- MgSn3Zn2O6 (No. 6): MACE-MPA-0+D3(BJ) (machine-learned potential) polycrystalline shear modulus in the Voigt-Reuss-Hill approximation 25.36 GPa, E_VRH 67.61 GPa, Poisson's ratio from the Hill-averaged bulk and shear moduli 0.333, longitudinal sound velocity vl (polycrystalline) 4.278 km/s, speed of sound (shear waves, polycrystal) 2.140 km/s, Debye temperature from elastic constants 288.7 K
- Pb3SSe2 (No. 71): PET-MAD-S 1.6 (machine-learned potential) polycrystalline shear modulus in the Voigt-Reuss-Hill approximation 23.67 GPa, E_VRH 61.36 GPa, Poisson's ratio from the Hill-averaged bulk and shear moduli 0.296, longitudinal sound velocity vl (polycrystalline) 3.228 km/s, speed of sound (shear waves, polycrystal) 1.737 km/s, Debye temperature from elastic constants 188.7 K
- In3GaN3As (No. 156): GFN1-xTB (tight binding) (remark: doubtful: the cell is unstable against strain in DFT) polycrystalline shear modulus in the Voigt-Reuss-Hill approximation 22.27 GPa, E_VRH 60.37 GPa, c11 101.6 GPa, c12 46.03 GPa, c13 50.26 GPa, c33 136.1 GPa
- Ga2AlAs3 (No. 44): PET-OMat-S (machine-learned potential) polycrystalline shear modulus in the Voigt-Reuss-Hill approximation 39.20 GPa, E_VRH 97.08 GPa
- SnGeSi2O8 (Cmmm): MACE-MPA-0 (machine-learned potential) polycrystalline shear modulus in the Voigt-Reuss-Hill approximation 142.4 GPa, E_VRH 354.5 GPa, Poisson's ratio from the Hill-averaged bulk and shear moduli 0.245, longitudinal sound velocity vl (polycrystalline) 8.794 km/s, speed of sound (shear waves, polycrystal) 5.113 km/s, Debye temperature from elastic constants 796.3 K
- Mg3Al4 (No. 12): PET-MAD-S 1.6 (machine-learned potential) polycrystalline shear modulus in the Voigt-Reuss-Hill approximation 26.94 GPa, E_VRH 69.57 GPa
- Hf2ZrSSe5 (No. 156): PET-OMat-S+D3(BJ) (machine-learned potential) polycrystalline shear modulus in the Voigt-Reuss-Hill approximation 28.41 GPa, E_VRH 69.11 GPa, c11 121.5 GPa, c12 28.11 GPa, c13 12.63 GPa, c33 51.67 GPa
- Ge2SSe (R-3m): DFT-PBEsol polycrystalline shear modulus in the Voigt-Reuss-Hill approximation 51.37 GPa, E_VRH 123.4 GPa, c11 133.5 GPa, c12 28.11 GPa, c13 45.84 GPa, c33 113.2 GPa